Calculated properties

crystal & symmetry & system & functional & remark & result \\
\hline
RhTaZr₂ & P4/mmm & (110) facet, thickness t = 9.3 Å & DFT (PBEsol) & - & specific surface energy 2.0 J m⁻² \\
AlY₃O & Pm3̄m & point defect Ta_Y, on 1 of 24 sublattice sites & BEEF-vdW & doubtful & substitution energy 2.3 eV \\
lanthanum monoxide & I4̄3m & - & DFT (PBEsol) & - & atomic volume 25 Å^3/atom \\
barium zinc oxide & Pna2₁ & (100) facet, thickness t = 12.6 Å & DFT (r2SCAN) & - & mean distance to the closest neighbouring atom 2.061 Å; slab thickness between the outermost nuclei 12.14 Å; separation of the closest pair of atoms 1.866 Å \\